With r2SCAN + T-matrix and Boltzmann transport, we obtain for a W-on-Si substitution in 3C-carborundum (F4̄3m) (+2 charge state, 1 × 10²⁰ defects per cm³, at 300 K within the relaxation time approximation, excluding scattering by free carriers) (remark: this method missed its lab check on dopants that give free carriers; the defect's scattering is probably a little low) a frequency below which phonons contribute 50% of κ_L of 2.7 THz and a Λ_ph at 50% cumulative κ_ph of 280 nm.
Calculations on Ni on Ga's site in zinc-blende GaAs (F-43m) (charge -1, 2 unpaired electrons, no free-carrier scattering, 1e20 defects/cm³, 300 K, relaxation-time approximation) with r2SCAN + T-matrix and Boltzmann transport (remark: this method missed its lab check on dopants that give free carriers; the defect's scattering is probably a little low; leaves out scattering by the defect's spin or reorientation) yield a frequency below which phonons contribute 50% of κ_L of 2.3 THz and a Λ_ph at 50% cumulative κ_ph of 82 nm.
Calculations on Ce on C's site in C (Fd-3m) (charge +2, no free-carrier scattering, 1e20 defects/cm³, 300 K, relaxation-time approximation) with r2SCAN + T-matrix and Boltzmann transport (remark: this method missed its lab check on dopants that give free carriers) yield a frequency below which phonons contribute 50% of κ_L of 12 THz and a Λ_ph at 50% cumulative κ_ph of 100 nm.
With r2SCAN + T-matrix and Boltzmann transport, we obtain for a K-on-Al substitution in wurtzite aluminium nitride (P6₃mc) (-2 charge state, 1 × 10²⁰ defects per cm³, at 300 K within the relaxation time approximation, excluding scattering by free carriers) (remark: this method missed its lab check on dopants that give free carriers; the defect's scattering is probably a little low) a frequency below which phonons contribute 50% of κ_L of 3.3 THz and a Λ_ph at 50% cumulative κ_ph of 130 nm.
With HSE06 (partly with r2SCAN force constants) + T-matrix and Boltzmann transport, we obtain for a Cu-on-In substitution in cubic diindium trioxide (S₆ site of the In sublattice, net charge +2, 1x10^20 defects per cm^3, RTA solution at 300 K, ignoring scattering by free electrons and holes) (remark: the same calculation in r2SCAN missed its lab check on dopants that give free carriers; the defect's scattering is probably a little low) a frequency below which phonons contribute 50% of κ_L of 1.5 THz and a Λ_ph at 50% cumulative κ_ph of 120 nm.
With r2SCAN + T-matrix and Boltzmann transport, we obtain for P on Ge's site in zinc-blende GeSi (F-43m) (ordered model, charge +1, no free-carrier scattering, 1e20 defects/cm³, 300 K, relaxation-time approximation) (remark: this method missed its lab check on dopants that give free carriers; the real, disordered material conducts heat much less well) a frequency below which phonons contribute 50% of κ_L of 1.8 THz and a Λ_ph at 50% cumulative κ_ph of 950 nm.
Calculations on an interstitial F atom in bromellite (beryllium monoxide) (-1 charge state, 1 × 10²⁰ defects per cm³, at 300 K within the relaxation time approximation, excluding scattering by free carriers) with r2SCAN + T-matrix and Boltzmann transport (remark: this method missed its lab check on dopants that give free carriers; the defect's scattering is probably a little low) yield a frequency below which phonons contribute 50% of κ_L of 6.7 THz and a Λ_ph at 50% cumulative κ_ph of 50 nm.
Calculations on interstitial B in wurtzite GaN (P63mc) (charge +3, no free-carrier scattering, 1e20 defects/cm³, 300 K, relaxation-time approximation) with HSE06 (partly with r2SCAN force constants) + T-matrix and Boltzmann transport (remark: the same calculation in r2SCAN missed its lab check on dopants that give free carriers; the defect's scattering is probably a little low; from a small supercell, whose images affect the defect strongly) yield a frequency below which phonons contribute 50% of κ_L of 1.4 THz and a Λ_ph at 50% cumulative κ_ph of 970 nm.
Calculations on an interstitial H atom in diamond cubic elemental silicon (+1 charge state, 1 × 10²⁰ defects per cm³, at 300 K within the relaxation time approximation, excluding scattering by free carriers) with PBEsol (partly with r2SCAN force constants) + T-matrix and Boltzmann transport (remark: the same calculation in r2SCAN missed its lab check on dopants that give free carriers; rough, as an atom is too loosely held to be harmonic; rough, as it relaxed to another structure than r2SCAN's; that move may be an artifact of one k-point; rough, as its distortion may be an artifact of one k-point) yield a frequency below which phonons contribute 50% of κ_L of 1.7 THz and a Λ_ph at 50% cumulative κ_ph of 1400 nm.
Calculations on an interstitial As atom in diamond-cubic germanium (-1 charge state, 1 × 10²⁰ defects per cm³, at 300 K within the relaxation time approximation, excluding scattering by free carriers) with PBEsol (partly with r2SCAN force constants) + T-matrix and Boltzmann transport (remark: the same calculation in r2SCAN missed its lab check on dopants that give free carriers; from a small supercell, whose images affect the defect strongly; the host's gap nearly or wholly closes in this functional) yield a frequency below which phonons contribute 50% of κ_L of 0.81 THz and a Λ_ph at 50% cumulative κ_ph of 970 nm.
With HSE06 (partly with r2SCAN force constants) + T-matrix and Boltzmann transport, we obtain for As on B's site in zinc-blende BP (F-43m) (charge +1, 1 unpaired electron, no free-carrier scattering, 1e20 defects/cm³, 300 K, relaxation-time approximation) (remark: the same calculation in r2SCAN missed its lab check on dopants that give free carriers; leaves out scattering by the defect's spin or reorientation; from a small supercell, whose images affect the defect strongly) a frequency below which phonons contribute 50% of κ_L of 3.7 THz and a Λ_ph at 50% cumulative κ_ph of 170 nm.
With r2SCAN + T-matrix and Boltzmann transport, we obtain for an interstitial N atom in zinc-blende boron monoarsenide (+1 charge state, 1 × 10²⁰ defects per cm³, at 300 K within the relaxation time approximation, excluding scattering by free carriers) (remark: this method missed its lab check on dopants that give free carriers; rough, as an atom is too loosely held to be harmonic) a frequency below which phonons contribute 50% of κ_L of 3.2 THz and a Λ_ph at 50% cumulative κ_ph of 160 nm.
Calculations on a Se-on-O substitution in rock-salt magnesium monoxide (charge state 0, defect concentration 1×10²⁰ cm⁻³, T = 300 K, within the RTA) with HSE06 (partly with r2SCAN force constants) + T-matrix and Boltzmann transport (remark: the same calculation in r2SCAN missed its lab check) yield a frequency below which phonons contribute 50% of κ_L of 5.3 THz and a Λ_ph at 50% cumulative κ_ph of 32 nm.
Calculations on interstitial O in AlSb (F-43m) (charge -2, no free-carrier scattering, 1e20 defects/cm³, 300 K, relaxation-time approximation) with HSE06 (partly with r2SCAN force constants) + T-matrix and Boltzmann transport (remark: the same calculation in r2SCAN missed its lab check on dopants that give free carriers; the defect's scattering is probably a little low) yield a frequency below which phonons contribute 50% of κ_L of 0.93 THz and a Λ_ph at 50% cumulative κ_ph of 580 nm.
Calculations on BN (F-43m) (300 K, relaxation-time approximation) with HSE06 (partly with r2SCAN force constants) + Boltzmann transport (3- and 4-phonon and isotope scattering) yield a frequency below which phonons contribute 10% of κ_L of 2.7 THz, a frequency below which phonons contribute 50% of κ_L of 11 THz and a frequency below which phonons contribute 90% of κ_L of 20 THz.
Calculations on a F-on-O substitution in α-gallium sesquioxide (R3̄c) (+1 charge state, 1 × 10²⁰ defects per cm³, at 300 K within the relaxation time approximation, excluding scattering by free carriers) with HSE06 (partly with r2SCAN force constants) + T-matrix and Boltzmann transport (remark: the same calculation in r2SCAN missed its lab check on dopants that give free carriers; the defect's scattering is probably a little low) yield a frequency below which phonons contribute 50% of κ_L of 2.6 THz and a Λ_ph at 50% cumulative κ_ph of 60 nm.
Calculations on an Ir-on-Al substitution in α-aluminum(III) oxide (charge state 0, defect concentration 1×10²⁰ cm⁻³, T = 300 K, within the RTA) with r2SCAN + T-matrix and Boltzmann transport (remark: this method missed its lab check) yield a frequency below which phonons contribute 50% of κ_L of 4.8 THz and a Λ_ph at 50% cumulative κ_ph of 26 nm.
Calculations on a vacant O lattice site in IGZO (R3m) (ordered structure, O site coordinated by 1 Ga and 3 Zn, +2 charge state, electron-phonon scattering neglected, defect concentration 1×10²⁰ cm⁻³, T = 300 K, RTA) with HSE06 (partly with r2SCAN force constants) + T-matrix and Boltzmann transport (remark: the same calculation in r2SCAN missed its lab check on dopants that give free carriers; the defect's scattering is probably a little low; the real, disordered material conducts heat much less well; a lower structure may have been missed; this charge state may not be the stable one) yield a frequency below which phonons contribute 50% of κ_L of 1.4 THz and a Λ_ph at 50% cumulative κ_ph of 260 nm.
With HSE06 (partly with r2SCAN force constants) + T-matrix and Boltzmann transport, we obtain for a C-on-Al substitution in cubic aluminium arsenide (+1 charge state, 1 × 10²⁰ defects per cm³, at 300 K within the relaxation time approximation, excluding scattering by free carriers) (remark: the same calculation in r2SCAN missed its lab check on dopants that give free carriers; the defect's scattering is probably a little low) a frequency below which phonons contribute 50% of κ_L of 1.7 THz and a Λ_ph at 50% cumulative κ_ph of 490 nm.
With HSE06 (partly with r2SCAN force constants) + T-matrix and Boltzmann transport, we obtain for F on P's site in zinc-blende InP (F-43m) (charge +2, F relaxed off the site, no free-carrier scattering, 1e20 defects/cm³, 300 K, relaxation-time approximation) (remark: the same calculation in r2SCAN missed its lab check on dopants that give free carriers; the defect's scattering is probably a little low; rough, as a distortion around the defect is nearly unstable) a frequency below which phonons contribute 50% of κ_L of 0.75 THz and a Λ_ph at 50% cumulative κ_ph of 610 nm.